Calculated properties

| Compound | Symmetry | Case | Theory | Remark | Result |
|---|---|---|---|---|---|
| 4H-SiC | - | silicon-site cadmium, on the hexagonal site of Si, net spin 2 μB at charge 0 and 1 μB at charge -1 | DD-r²SCAN | - | transition level above valence band (0/-1) 1.09 eV; transition level below conduction band (0/-1) 2.42 eV |
| RuP | Pnma | - | rev-vdW-DF2 | not checked against measurements; has imaginary modes | harmonic free energy of formation at 200 °C (from solid Ru and black phosphorus) -0.561 eV/atom; harmonic free energy of formation at 300 °C (from solid Ru and black phosphorus) -0.563 eV/atom; harmonic free energy of formation at 400 °C (from solid Ru and black phosphorus) -0.565 eV/atom |
| aqueous [WO2(OH)(H2O)3]⁺ | - | octahedral, singlet | ωB97M-V/SMD//B3LYP-D4 with 12 explicit outer waters | - | mean total intrinsic atomic orbital charge on the outer waters 0.54 e |
| O on an interstitial site of the asymmetric 53° grain boundary (12,-10,-2,3)/(-4,-6,10,13) of hcp Ru | - | site ranked 30 of 161 from the most stable by a learned potential, 0.77 solute atoms per nm² | LAK + Landauer transport | the same calculation in r2SCAN missed its lab check on pure metals' clean boundaries | specific resistance added to the clean boundary's 0.028 fΩ m²; specific resistance 0.823 fΩ m²; mean electron reflection probability (incident from the (12 -10 -2 3) grain) 53.1 %; mean electron reflection probability (incident from the (-4 -6 10 13) grain) 60.2 %; Landauer conductance per area 0.6885 ×10¹⁵ S/m² |
| Li2Sr3 | P4_2/mnm | r2SCAN structure | PBEsol | the structure isn't fully relaxed | ballistic conductance per area (across the (001) plane) 0.196 ×10¹⁵ S/m²; ballistic conductance per area (across the (100) plane) 0.212 ×10¹⁵ S/m²; ballistic conductance per area (across the (110) plane) 0.194 ×10¹⁵ S/m²; ballistic conductance per area (across the (101) plane) 0.218 ×10¹⁵ S/m²; ballistic conductance per area (across the (111) plane) 0.211 ×10¹⁵ S/m² |
| rutile TiO2 | P42/mnm | interstitial Ag | r²SCAN | - | distance from the Ag atom to its nearest neighbour, O (charge +3) 1.92 Å |
| beta-Si3N4 | P63/m | O on N's site next to Si on N's site, charge 0, on the N site with 3 Si at 1.73 to 1.74 Å, atom: O with 3 Si at 1.70 to 1.92 Å, part of the defect | PBEsol ΔSCF on r²SCAN geometries | such values missed their lab check | core-level O 1s binding-energy shift (relative to O on N's site at charge +1) -1.05 eV |
| Ti2AlN | P6_3/mmc | H bound to the N vacancy | RPBE on rescaled r²SCAN geometries | not checked against measurements | log10 of the vacancies per host atom needed to trap half of the H (100 °C) -13.3; log10 of the vacancies per host atom needed to trap half of the H (400 °C) -7.4; log10 of the vacancies per host atom needed to trap half of the H (800 °C) -4.7 |
| V_O with added N near the a-Al2O3/a-InGaZn4O7 interface | - | 0.1 Å into the amorphous Al2O3 from interface 1 | r²SCAN | one site in one model; a nearby site is lower; a lower state of another sort isn't counted; a lower structure may be missing; not checked against measurements | binding energy (positive if bound) relative to a free N atom (Fermi level at the CBM of amorphous InGaZn4O7) 4.68 eV |
| gas-phase reaction Si(NEtMe)4 → SiH(NEtMe)3 + MeN=CHMe | - | - | r²SCAN-D4//PBE0-D3(BJ) | not checked against measurements | reaction enthalpy at 298 K 145.8 kJ/mol |
| initially bare bixbyite In2O3(111), after adsorbing 10.1 HF per nm² | - | 1.78 nm² cell | r²SCAN+rVV10 | a rebuilt layer, which a real surface needn't reach; from a provisional projection | mean H-O ICOHP (added H bonded to 1 O) -9.09 eV; mean H-O bond order ICOBI (added H bonded to 1 O) 0.74 |
| Mo3Pd2N | P4132 | r2SCAN structure | LAK + Boltzmann transport with a constant relaxation time | the same calculation in r2SCAN missed its lab check on Hall coefficients for a constant mean free path; the mean Hall coefficient's sign depends on the scattering that is assumed | ordinary weak-field Hall coefficient at 295 K (negative if electron-like) -1.86 ×10⁻¹⁰ m³/C |
| neutral O atom interacting with a neutral Cl atom in vacuum | - | lowest electronic state found, head-on collision, by centre-of-mass energy | scalar-relativistic Hartree-Fock | not checked against measurements | distance of closest approach (at 1000 eV) 0.3369 Å; distance of closest approach (at 3000 eV) 0.2051 Å |
| second transition state in the aqueous cleavage of the In-O bond of [In(OH)3-OSi(OH)3]⁻ (a cluster model of a silicate of In) by HF | - | 3 further explicit waters, etchant at 1 mol/L, a path on which the metal first binds the new group; at this point: 2 H transfers | B3LYP-D4/C-PCM | - | In-O distance (bond to the leaving group) 2.244 Å; magnitude of the imaginary frequency 234 cm-1 |
| gas-phase ion-pair formation e⁻ + WO2(NEtMe)2 → WO2(NEtMe)⁻ + NEtMe⁺ (rearranged) + e⁻ | - | - | B2GP-PLYP-D3(BJ)//ωB97X-D3(BJ) | not checked against measurements | thermochemical threshold energy at 0 K 7.50 eV |
| amorphous SiO2 with 4.1 OH per 100 Å² of surface | - | reaction [C6H4N3]* + HfCl4 → Cl* + [C6H4N3]HfCl3 at a full inhibitor layer of benzotriazole (bound by benzotriazole + OH* → C6H4N3* + H2O; 2.1 per nm²), 1.45 nm² cell, gas at 10 Pa | transition-state theory on optB88-vdW//r²SCAN+rVV10 | not checked against measurements; an unconfirmed saddle; one patch of a glass that a learned potential made; the slab has a lower form; with estimated vibrations | log10 of the net rate per site in s⁻¹, ignoring competing reactions (150 °C) -5.5; log10 of the net rate per site in s⁻¹, ignoring competing reactions (250 °C) -3.7; log10 of the net rate per site in s⁻¹, ignoring competing reactions (350 °C) -3.1 |